Calculated properties

formula	space group	case	functional	electronic density of states near the Fermi level (within about 0.4 eV) [states/eV per atom]
PbPd$_{2}$As$_{2}$	P4/nmm, No. 129	neutral Pb-site vacancy, 30-atom cell	DFT-PBE	0.484